First-principles data

At the transition-state theory on r2SCAN+rVV10 level, one He atom in amorphous Ta2O5 (at one cell's bottleneck, in a ring of 5 Ta and 5 O atoms, centred 1.84 Å from the nearest atom of the undisturbed glass, closest contact He to O 2.37 Å) (remark: not checked against measurements; a learned potential made the glass; uncertain by an order of magnitude or more; a real film may be far more permeable) shows a log10 permeability coefficient (mol m⁻¹ s⁻¹ Pa⁻¹) for that cell at 25 °C, dilute gas of -18.9, a log10 permeability coefficient (mol m⁻¹ s⁻¹ Pa⁻¹) for that cell at 200 °C, dilute gas of -16.8 and a log10 permeability coefficient (mol m⁻¹ s⁻¹ Pa⁻¹) for that cell at 400 °C, dilute gas of -15.7.
According to ωB97M-V//ωB97X-D3(BJ), the gas-phase reaction e + InBrI → InI + Br⁺ + 2e (remark: not checked against measurements) has a minimum energy thermochemically required for the reaction at 0 K of 13.20 eV.